Simulation summary

[r2SCAN+rVV10] Li4Ba3Sb4 [Immm] (remark: metallic, and in good metals electrons carry most of the heat): bulk/shear modulus ratio = 1.32, speed of sound (longitudinal) = 3.78 km s⁻¹, transverse sound velocity = 2.32 km s⁻¹, average elastic wave velocity vm = 2.56 km s⁻¹, characteristic Debye temperature Θ = 249 K, κ_min = 0.50 W m⁻¹ K⁻¹
[r2SCAN] Y2PtCu [Pmc2_1, orthorhombic] (remark: metallic, and in good metals electrons carry most of the heat): bulk/shear modulus ratio = 3.03, speed of sound (longitudinal) = 3.99 km s⁻¹, transverse sound velocity = 1.91 km s⁻¹, average elastic wave velocity vm = 2.15 km s⁻¹, characteristic Debye temperature Θ = 229 K, κ_min = 0.56 W m⁻¹ K⁻¹
[r2SCAN] Zr3GeO8 [I-42m, tetragonal]: bulk/shear modulus ratio = 3.41, speed of sound (longitudinal) = 7.14 km s⁻¹, transverse sound velocity = 3.28 km s⁻¹, average elastic wave velocity vm = 3.69 km s⁻¹, characteristic Debye temperature Θ = 495 K, κ_min = 1.5 W m⁻¹ K⁻¹
[r2SCAN+U] AgCuFeO4 [C2/m, monoclinic]: bulk/shear modulus ratio = 4.62, speed of sound (longitudinal) = 4.98 km s⁻¹, transverse sound velocity = 2.04 km s⁻¹, average elastic wave velocity vm = 2.31 km s⁻¹, characteristic Debye temperature Θ = 303 K, κ_min = 0.98 W m⁻¹ K⁻¹